Simulation summary

Formula & System & Method & Remark & Result \\
\hline
Ga₂O₃ in the amorphous phase & Ga atom (neighbours O at 1.85, 1.89, 1.95 and 2.32 Å; nearest metal Ga at 2.89 Å; 2.04 Å from the defect) with the most spin in its sphere at an O vacancy holding one H (charge 0; as H on metal; the missing O was bonded to 3 Ga; nearest metals Ga at 1.6 Å, Ga at 2.0 Å, Ga at 2.1 Å, Ga at 3.3 Å and Ga at 3.4 Å) & HSE06 on r²SCAN geometries & a learned potential made the glass; this form is never the stable one in HSE06 & atomic s spin population ρs in the PAW sphere 0.095 electrons; l = 1 projected spin population in the atom's PAW augmentation sphere 0.085 electrons; net spin of d character in the atom's projector augmented-wave sphere 0.014 electrons \\
low-density a-InGaZnO₄ model with ρ = 5.53 g·cm⁻³ & Zn atom (neighbours O at 1.90, 1.94, 2.03 and 2.09 Å; nearest metal In at 2.92 Å; 4.38 Å from the defect) at an O vacancy holding one H (charge 0; as H on metal; the missing O was bonded to 2 In, 1 Ga and 1 Zn; nearest metals Zn at 1.6 Å, In at 2.1 Å, In at 2.7 Å, Ga at 3.2 Å and Zn at 3.5 Å) & HSE06 on r²SCAN geometries & a learned potential made the glass; this form is never the stable one in HSE06 & atomic s spin population ρs in the PAW sphere 0.001 electrons; l = 1 projected spin population in the atom's PAW augmentation sphere 0.001 electrons; net spin of d character in the atom's projector augmented-wave sphere 0.001 electrons \\
amorphous 1:3:2 indium-gallium-zinc oxide & In atom (neighbours O at 2.07, 2.12, 2.14, 2.19 and 2.33 Å; nearest metal Ga at 3.00 Å; 2.27 Å from the defect) at an O vacancy (charge +1; the missing O was bonded to 2 In and 2 Zn; nearest metals In at 1.9 Å, In at 2.3 Å, Zn at 2.3 Å, Zn at 2.4 Å and Zn at 3.4 Å) & DFT-r2SCAN & a learned potential made the glass; this form is never the stable one in HSE06 & atomic s spin population ρs in the PAW sphere 0.008 electrons; l = 1 projected spin population in the atom's PAW augmentation sphere -0.001 electrons; net spin of d character in the atom's projector augmented-wave sphere 0.001 electrons \\
amorphous 1:2:1 indium-gallium-zinc oxide & O atom (neighbours In at 2.12 Å (which has 5 O), In at 2.14 Å (5 O), Zn at 2.14 Å (5 O), In at 2.23 Å (6 O); 3.18 Å from the defect) at an O vacancy (charge +1; the missing O was bonded to 1 In, 2 Ga and 1 Zn; nearest metals Ga at 1.8 Å, In at 1.9 Å, Ga at 2.5 Å, Zn at 2.6 Å and Ga at 3.8 Å) & DFT-r2SCAN & a learned potential made the glass; this form is never the stable one in HSE06 & atomic s spin population ρs in the PAW sphere 0.003 electrons; l = 1 projected spin population in the atom's PAW augmentation sphere 0.050 electrons \\
amorphous In-Zn oxide (In:Zn = 1:5) & H atom (neighbours Zn at 1.84 Å (which has 4 O), In at 2.00 Å (4 O); nearest O at 2.60 and 2.72 Å) at an O vacancy holding one H (charge 0; as H on metal; the missing O was bonded to 2 In and 1 Zn; nearest metals In at 2.3 Å, Zn at 2.5 Å, Zn at 2.6 Å, In at 2.7 Å and In at 2.8 Å) & HSE06 on r²SCAN geometries & a learned potential made the glass; the structure isn't a minimum in HSE06; this form is never the stable one in HSE06 & atomic s spin population ρs in the PAW sphere 0.016 electrons \\
amorphous Ga-Zn oxide (Ga:Zn = 2:1) & O atom (neighbours Ga at 1.87 Å (which has 5 O), Ga at 1.92 Å (5 O), Zn at 1.93 Å (3 O); 1.81 Å from the defect) at an O vacancy holding one H (charge 0; as H on metal; the missing O was bonded to 2 Ga and 1 Zn; nearest metals Ga at 1.9 Å, Ga at 2.0 Å, Zn at 2.1 Å, Ga at 2.6 Å and Zn at 3.1 Å) & DFT-r2SCAN & a learned potential made the glass; this form is never the stable one in HSE06 & atomic s spin population ρs in the PAW sphere 0.009 electrons; l = 1 projected spin population in the atom's PAW augmentation sphere 0.090 electrons \\
amorphous In-Ga-Zn oxide (In:Ga:Zn = 1:1:2) & O atom (neighbours Ga at 1.80 Å (which has 3 O), Zn at 1.94 Å (4 O), Zn at 1.96 Å (4 O); 3.21 Å from the defect) at an O vacancy (charge +1; the missing O was bonded to 1 In, 1 Ga and 2 Zn; nearest metals Zn at 1.8 Å, Ga at 1.9 Å, In at 2.2 Å, Zn at 2.4 Å and In at 3.4 Å) & DFT-r2SCAN & a learned potential made the glass; it may ionize in a larger cell; this form is never the stable one in HSE06 & atomic s spin population ρs in the PAW sphere 0.003 electrons; l = 1 projected spin population in the atom's PAW augmentation sphere 0.066 electrons \\
amorphous 10:1:1 indium-gallium-zinc oxide & In atom (neighbours O at 2.12, 2.13, 2.15, 2.19 and 2.37 Å; nearest metal In at 3.38 Å; 2.23 Å from the defect) at an O vacancy (charge +1; the missing O was bonded to 3 In; nearest metals In at 1.7 Å, In at 2.2 Å, In at 2.3 Å, In at 3.2 Å and In at 3.6 Å) & HSE06 on r²SCAN geometries & a learned potential made the glass; this form is never the stable one in HSE06 & atomic s spin population ρs in the PAW sphere 0.009 electrons; l = 1 projected spin population in the atom's PAW augmentation sphere 0.010 electrons; net spin of d character in the atom's projector augmented-wave sphere 0.007 electrons \\
amorphous 4:2:3 indium-gallium-zinc oxide & Zn atom (neighbours O at 1.97, 1.98, 2.15 and 2.20 Å; nearest metal In at 3.06 Å; 2.03 Å from the defect) at an O vacancy (charge +1; the missing O was bonded to 3 In and 1 Zn; nearest metals Zn at 2.0 Å, In at 2.1 Å, In at 2.6 Å, In at 3.1 Å and Zn at 3.6 Å) & LAK on r²SCAN geometries & a learned potential made the glass; it may ionize in a larger cell; this form is never the stable one in HSE06 & atomic s spin population ρs in the PAW sphere 0.016 electrons; l = 1 projected spin population in the atom's PAW augmentation sphere 0.010 electrons; net spin of d character in the atom's projector augmented-wave sphere 0.004 electrons \\
amorphous 1:3:6 indium-gallium-zinc oxide & O atom (neighbours Ga at 1.83 Å (which has 4 O), Zn at 1.97 Å (4 O), Zn at 2.10 Å (4 O), Zn at 2.25 Å (5 O); 2.92 Å from the defect) at an O vacancy (charge +1; the missing O was bonded to 1 Ga and 3 Zn; nearest metals Zn at 1.7 Å, Zn at 1.7 Å, Zn at 2.5 Å, Ga at 2.8 Å and Zn at 3.1 Å) & DFT-r2SCAN & a learned potential made the glass; this form is never the stable one in HSE06 & atomic s spin population ρs in the PAW sphere 0.006 electrons; l = 1 projected spin population in the atom's PAW augmentation sphere 0.035 electrons \\
amorphous 2:3:1 indium-gallium-zinc oxide & Ga atom (neighbours O at 1.84, 1.87, 1.88 and 1.88 Å; nearest metal Ga at 3.23 Å; 4.31 Å from the defect) at an O vacancy holding one H (charge 0; as H on metal; the missing O was bonded to 2 In and 2 Ga; nearest metals In at 1.7 Å, Zn at 1.8 Å, Ga at 2.2 Å, Ga at 3.2 Å and Ga at 3.6 Å) & HSE06 on r²SCAN geometries & a learned potential made the glass; it may ionize in a larger cell; this form is never the stable one in HSE06 & atomic s spin population ρs in the PAW sphere 0.005 electrons; l = 1 projected spin population in the atom's PAW augmentation sphere 0.004 electrons; net spin of d character in the atom's projector augmented-wave sphere 0.001 electrons \\
amorphous ternary oxide containing gallium and zinc in a mole ratio of 1 to 5 & O atom (neighbours Ga at 1.84 Å (which has 3 O), Zn at 1.92 Å (4 O), Zn at 1.96 Å (4 O); 2.9 Å from the defect) at an O vacancy (charge +1; the missing O was bonded to 1 Ga and 2 Zn; nearest metals Ga at 1.8 Å, Zn at 1.9 Å, Zn at 2.6 Å, Zn at 2.8 Å and Zn at 2.9 Å) & DFT-r2SCAN & a learned potential made the glass; this form is never the stable one in HSE06 & atomic s spin population ρs in the PAW sphere 0.005 electrons; l = 1 projected spin population in the atom's PAW augmentation sphere 0.059 electrons \\